DFT results

At the vdW-DF-C09 level, a (10-10)-oriented surface of LaScPt2Ge2 (space group No. 164) (film thickness 3.8 Å) (remark: doubtful: it includes the strain energy of another functional's geometry) shows a surface formation energy of 1.94 J/m^2. According to BEEF-vdW, a (0 1 0)-oriented surface of CaMg3Zn (space group No. 11) (film thickness 8.5 Å) (remark: doubtful: it includes the strain energy of another functional's geometry) has a surface formation energy of 0.74 J/m^2. At the PBEsol level, the (001) surface of BaCrO4 (space group Cmcm) (7.9 Å film) shows a surface formation energy of 0.23 J/m^2. According to r2SCAN, a (10-10)-oriented surface of Sc2Au3In (space group No. 164) (film thickness 12.3 Å) has a surface formation energy of 1.19 J/m^2. At the PBEsol level, the (11-20) surface of Mg2STe (space group R3m) (12.8 Å film) shows a surface formation energy of 0.34 J/m^2. At the PBEsol level, a (11-20)-oriented surface of YScAsTe (space group No. 160) (film thickness 4.0 Å) shows a surface formation energy of 1.03 J/m^2. At the r2SCAN level, a (11-20)-oriented surface of CsIBr2 (space group No. 166) (film thickness 12.8 Å) shows a surface formation energy of 0.08 J/m^2. At the PBEsol level, the (100) surface of LaYBi (space group P4/nmm) (11.5 Å film) shows a surface formation energy of 1.00 J/m^2. At the AM05 level, the (110) surface of TiTcCoSn (space group F-43m) (4.3 Å film) (remark: doubtful: it includes the strain energy of another functional's geometry) shows a surface formation energy of 2.07 J/m^2. At the r2SCAN+D3(BJ)-ATM level, a (0 1 0)-oriented surface of ordered InAs0.25Sb0.75 (space group No. 12) (film thickness 10.4 Å) (remark: doubtful: it includes the strain energy of another functional's geometry) shows a surface formation energy of 0.59 J/m^2. According to r2SCAN, a (1 1 0)-oriented surface of Y4ZnAl3 (space group No. 123) (film thickness 10.0 Å) has a surface formation energy of 1.13 J/m^2. At the PBEsol level, the (0001) surface of Mg3YCu3 (space group P63/m) (10.9 Å film) shows a surface formation energy of 1.12 J/m^2. At the MACE-MPA-0 (machine-learned potential) level, the (001) surface of Mg4Co (space group C2/c) (15.6 Å film) shows a surface formation energy of 0.69 J/m^2. At the PBEsol level, a (0001)-oriented surface of Cr3N2 (space group No. 167) (film thickness 4.7 Å) shows a surface formation energy of 2.19 J/m^2. According to r2SCAN+SOC, a (11-20)-oriented surface of Ag3Cu2Al2 (space group No. 160) (film thickness 4.2 Å) (remark: doubtful: it includes the strain energy of another functional's geometry) has a surface formation energy of 1.21 J/m^2. At the r2SCAN+SOC level, a (1 0 0)-oriented surface of Rh5Pt2 (space group No. 139) (film thickness 4.0 Å) (remark: doubtful: it includes the strain energy of another functional's geometry) shows a surface formation energy of 2.43 J/m^2. According to r2SCAN+rVV10, a (1 1 0)-oriented surface of Ti4NiZn (space group No. 123) (film thickness 8.4 Å) (remark: doubtful: it includes the strain energy of another functional's geometry) has a surface formation energy of 2.16 J/m^2. According to PET-OMat-S (machine-learned potential), a (1 1 1)-oriented surface of L12-ordered CoPt3 (film thickness 11.1 Å) has a surface formation energy of 1.56 J/m^2. At the HSE06 level, a (10-10)-oriented surface of Y3CuGa2Al3 (space group No. 189) (film thickness 12.0 Å) (remark: doubtful: it includes the strain energy of another functional's geometry) shows a surface formation energy of 1.36 J/m^2. According to LDA, the (10-11) surface of Pt3Cu2 (space group R-3m) (9.4 Å film) (remark: doubtful: it includes the strain energy of another functional's geometry) has a surface formation energy of 2.55 J/m^2. At the PET-OMat-S (machine-learned potential) level, a (0 1 0)-oriented surface of BeZnS2 (space group No. 8) (film thickness 3.6 Å) shows a surface formation energy of 0.33 J/m^2. According to r2SCAN, a (11-20)-oriented surface of CdZn2S3 (space group No. 160) (film thickness 7.8 Å) has a surface formation energy of 0.42 J/m^2. At the r2SCAN level, the (001) surface of VB (space group Pnma) (6.4 Å film) shows a surface formation energy of 4.22 J/m^2. According to LDA, a (1 1 0)-oriented surface of TaRhCoZn (space group No. 216) (film thickness 4.2 Å) (remark: doubtful: it includes the strain energy of another functional's geometry) has a surface formation energy of 2.54 J/m^2. According to mBEEF, a (1 1 1)-oriented surface of Mn3Pt (space group No. 221) (film thickness 6.2 Å) (remark: doubtful: it includes the strain energy of another functional's geometry) has a surface formation energy of 1.27 J/m^2. According to LDA, the (010) surface of Sr5SnSe6 (space group C2/m) (19.6 Å film) (remark: doubtful: it includes the strain energy of another functional's geometry) has a surface formation energy of 0.89 J/m^2. According to MACE-MPA-0 (machine-learned potential), the (110) surface of TiVRhGa (space group F-43m) (10.8 Å film) has a surface formation energy of 1.84 J/m^2. According to GAM, the (110) surface of CoNi2 (space group C2/c) (10.6 Å film) (remark: doubtful: it includes the strain energy of another functional's geometry) has a surface formation energy of 2.59 J/m^2. According to r2SCAN+SOC, a (11-20)-oriented surface of CaSn2Te3 (space group No. 164) (film thickness 6.7 Å) (remark: doubtful: it includes the strain energy of another functional's geometry) has a surface formation energy of 0.50 J/m^2. At the EAM (force field) level, a (1 1 0)-oriented surface of CoPt2Cu (space group No. 123) (film thickness 3.8 Å) shows a surface formation energy of 2.60 J/m^2. At the PBEsol level, a (1 0 0)-oriented surface of Ag2In3 (space group No. 12) (film thickness 9.0 Å) shows a surface formation energy of 0.46 J/m^2. At the r2SCAN+rVV10 level, a (1 0 1)-oriented surface of SrPd4Si4 (space group No. 87) (film thickness 8.0 Å) (remark: doubtful: it includes the strain energy of another functional's geometry) shows a surface formation energy of 1.46 J/m^2.